Computed values

1. Bi2FeO6Sc in Cm, no. 8: revTPSS largest atomic spin magnetic moment 3.962 μB
2. Mg5HgSe2Te4 in P3m1: PBE ΔHf -0.86 eV per atom